Calculated properties

Q: What does HSE06 give for monoclinic LiAgAl2Te2Se2 [C2]?
A: The density is 4.513 g/cm³, the mean distance to the nearest neighbour is 2.522 Å, the lattice constant a is 13.98 Å, the lattice constant b is 5.758 Å, the lattice constant c is 5.815 Å and the β of the conventional cell is 113.9 °.

Task: estimate the r2SCAN result for hexagonal K2Be2PAs [P-6m2].
Answer: density 2.573 g/cm³, mean distance to the nearest neighbour 2.593 Å, lattice constant a 3.811 Å, lattice constant c 10.37 Å and mean distance from the K site to its 12 nearest neighbours 3.400 Å

Q: What does r2SCAN give for tetragonal Hf4GaPb [I422]?
A: The density is 12.88 g/cm³, the mean distance to the nearest neighbour is 2.847 Å, the lattice constant a is 6.846 Å, the lattice constant c is 5.451 Å and the mean distance from the Ga site to its 10 nearest neighbours is 2.898 Å.

Q: What does r2SCAN+rVV10 give for rhombohedral CdPb2As2 [R-3m]?
A: The density is 8.517 g/cm³, the mean distance to the nearest neighbour is 2.851 Å, the lattice constant a is 4.133 Å, the lattice constant c is 26.75 Å and the mean distance from the Pb site to its 3 nearest neighbours is 2.843 Å.

Q: What does r2SCAN give for tetragonal In2SiO [I-42d]?
A: The density is 5.350 g/cm³, the mean distance to the nearest neighbour is 2.334 Å, the lattice constant a is 5.441 Å, the lattice constant c is 11.48 Å and the mean distance from the Si site to its 4 nearest neighbours is 2.564 Å.

Q: What does r2SCAN+D3(BJ) give for InGaTe3 [Cmc21]?
A: The density is 5.848 g/cm³, the mean distance to the nearest neighbour is 2.674 Å, the lattice constant a is 4.230 Å, the lattice constant b is 21.88 Å, the lattice constant c is 6.963 Å and the mean distance from Te to its nearest neighbour is 2.631 Å.

Q: What does r2SCAN give for CdMg2S2Se [Cmc21]?
A: The density is 3.417 g/cm³, the mean distance to the nearest neighbour is 2.487 Å, the lattice constant a is 12.42 Å, the lattice constant b is 7.138 Å, the lattice constant c is 6.668 Å and the mean distance from the Mg site to its 4 nearest neighbours is 2.481 Å.

Task: estimate the r2SCAN result for CaF2-type CoSi2 (+2% biaxial strain parallel to (001)).
Answer: density 5.006 g/cm³, mean distance to the nearest neighbour 2.316 Å, shortest distance from Co to its first shell of neighbours 2.316 Å, longest distance from Co to its first shell of neighbours 2.316 Å and strain normal to the (001) plane -2.220 %
As measured, unstrained CoSi2 (cubic, Fm-3m) has a density of 4.94 g/cm³ (theoretical density).

Q: What does r2SCAN give for triclinic Na2InAlSeS3 [P1]?
A: The density is 2.977 g/cm³, the mean distance to the nearest neighbour is 2.428 Å, the lattice constant a is 6.420 Å, the lattice constant b is 6.494 Å, the lattice constant c is 6.605 Å and the mean distance from the Na site to its 4 nearest neighbours is 2.810 Å.

Q: What does r2SCAN give for MgCd3Se4 [R3m]?
A: The density is 4.987 g/cm³, the mean distance to the nearest neighbour is 2.624 Å, the lattice constant a is 4.306 Å, the lattice constant c is 42.14 Å and the mean distance from the Se site to its 4 nearest neighbours is 2.636 Å.

Q: What does PBEsol give for tetragonal LaAu2Si2 [I4/mmm]?
A: The density is 10.27 g/cm³, the mean distance to the nearest neighbour is 2.622 Å, the lattice constant a is 4.320 Å, the lattice constant c is 10.20 Å and the mean distance from the La site to its 16 nearest neighbours is 3.309 Å.
Experimentally, LaAu2Si2 (I4/mmm) has a = 4.337, c = 10.18 Å (ThCr2Si2 type, X-ray powder diffraction).

Q: What does HSE06 give for monoclinic AgBiO2 [C2/m]?
A: The density is 7.586 g/cm³, the mean distance to the nearest neighbour is 2.074 Å, the lattice constant a is 12.57 Å, the lattice constant b is 3.533 Å, the lattice constant c is 6.936 Å and the β of the conventional cell is 97.63 °.